Simulation summary

## BaYb2NiO5 (Immm)
r2SCAN+U results
splitting between the top valence band and the next same-spin band: 0.29 eV

## triclinic C13H9N5O2 (No. 2)
r2SCAN+rVV10 results
bulk modulus divided by modulus of rigidity: 2.44
compressional wave velocity: 3.84 km/s
sound velocity vT (shear mode): 1.98 km/s
Debye velocity: 2.21 km/s
Debye temp.: 311 K
minimum phonon thermal conductivity: 0.97 W m⁻¹ K⁻¹

## monoclinic C10H22N4S2 (No. 14)
r2SCAN+rVV10 results
C–H nearest-neighbor distance: 1.09 Å
C–N nearest-neighbor distance: 1.18 Å
C–S nearest-neighbor distance: 1.63 Å

## orthorhombic CaH4C4O6 (No. 20)
r2SCAN+SOC results
spin-orbit-induced spin splitting in the valence band: 1 meV
SOC-induced conduction-band spin splitting: 0.00 meV

## rhombohedral NaCoF6 (No. 166)
r2SCAN+U results
energy above hull (E_hull): 19 meV atom⁻¹
ρ_calc: 3.41 g/cm³

## tetragonal VMo4Cr (No. 123)
r2SCAN results
ΔHf: 0.01 eV atom⁻¹

## monoclinic Ba3In2As4 (No. 12)
r2SCAN+rVV10 results
effective mass of electrons: 0.34 m₀

## orthorhombic HfZrPt (No. 62)
r2SCAN results
interband contribution to ε2 at 0.5 eV: 46
interband contribution to ε2 at 0.75 eV: 39
interband contribution to ε2 at 1 eV: 33
interband contribution to ε2 at 1.25 eV: 30
interband contribution to ε2 at 1.5 eV: 23
interband contribution to ε2 at 2 eV: 20

## trigonal TlCaLaCl6 (No. 163)
r2SCAN+rVV10 results
3p-projected electron count per Cl site in the occupied bands: 5.5
occupied Cl 3p band center relative to the valence band maximum: -1.83 eV

## monoclinic TlNpWO6 (No. 12)
r2SCAN shifted to the HSE06 gap results
calculated absorption onset energy minus bandgap: 0.58 eV
absorption threshold for vertical transitions at α = 10 μm⁻¹: 3.19 eV
α_dir(589 nm): 0.47 per μm
ideal solar cell efficiency for a 0.5 μm thick absorber with direct absorption only: 12.4 %

## rhombohedral Y2Rh3Si (No. 166)
r2SCAN results
C11: 262 GPa
C12: 81.6 GPa
C13: 104 GPa
C33: 281 GPa
C44: 32.6 GPa
C14: 2.6 GPa

## Pd7ZnP2Te2 (I4/mmm)
r2SCAN results
absorption cross section per particle volume (C_abs/V) for a small sphere immersed in water, 400 to 700 nm: 17 μm²/μm³
absorption cross section per particle volume (C_abs/V) for a small sphere immersed in water, 700 to 1350 nm: 3.5 μm²/μm³